DFT results

LC-ωPBE-D3(BJ)/SMD//B3LYP-D4 run on Si–O scission in Si(OH)3-OH by HF(aq), no further explicit waters, etchant at 1 mol/L, an alternative to the lowest path found, associative path (remark: this method missed its lab check) finished: overall free-energy barrier ΔG‡ (25 °C, largest climb from the reactants or any earlier minimum) = 97.2 kJ/mol
optB88-vdW//rev-vdW-DF2 run on H2/Ir(111) with 1.2 EtCp nm⁻² preadsorbed, 1.61 nm² surface supercell (remark: the same calculation in rev-vdW-DF2 missed its lab check on clean surfaces; the clean surface's cell may differ in width) finished: ΔΔE_ads vs. clean surface (positive = weaker binding) = -0.05 eV
PBE0-D3(BJ) run on gas-phase reaction Ba(Me-amd)2 + H2O → Ba(OH)(Me-amd) + HMe-amd, Me-amd: N,N'-dimethylacetamidinato finished: magnitude of the imaginary vibrational frequency at the first-order saddle point = 587 cm-1, d(O-H) of the breaking bond in the transition state = 1.175 Å, d(Ba-N) of the breaking bond in the transition state = 3.096 Å, r‡(N···H), forming = 1.316 Å, r‡(Ba···O), forming = 2.548 Å
B2GP-PLYP-D3(BJ)//ωB97X-D3(BJ) run on dissociative electron attachment to gas-phase CCl2BrI yielding Cl⁻ and CClBrI (remark: not checked against measurements) finished: reaction threshold energy from thermochemistry at 0 K = -0.70 eV